DFT results

Formula; System; Method; Remark; Result
alpha-GaN; platinum-on-gallium substitution, charge +1, spin 1, about Cs symmetry, nucleus: Ga with 4 N at 1.93 to 1.99 Å, 3.24 Å from the atom with the most spin, mean of 2 alike; r2SCAN on HSE06 geometries; the ground state is unsure; "CQ(⁶⁹Ga) 15.1 MHz; net spin within the atom's Voronoi cell 0.008 electrons"
β-Ga2O3; silicon-on-gallium substitution next to a lithium-on-gallium substitution, charge 0, spin 1/2, on the Ga site with 4 O at a mean 1.84 Å and the Ga site with 4 O at a mean 1.84 Å, about C1 symmetry, nucleus: Ga with 4 O at 1.83 to 1.87 Å, 3.34 Å from the atom with the most spin; DD-PBE0 on HSE06 geometries; -; "CQ(⁶⁹Ga) 16.4 MHz; net spin within the atom's Voronoi cell -0.002 electrons"
α-Al2O3; gallium-on-aluminum substitution next to a chlorine-on-oxygen substitution, charge 0, spin 1/2, about C1 symmetry, nucleus: Ga with 3 O at 1.90 to 2.03 Å and 1 Cl at 2.43 Å, part of the defect and with the most spin; HSE06; this charge is never the stable one; "CQ(⁶⁹Ga) 40.0 MHz; EFG asymmetry parameter η 0.64; net spin within the atom's Voronoi cell 0.451 electrons; Ns↑ − Ns↓ in the atom's PAW sphere 0.412 electrons; atomic p spin population ρp (PAW sphere) 0.008 electrons; d-orbital spin population in the atom's PAW sphere 0.009 electrons"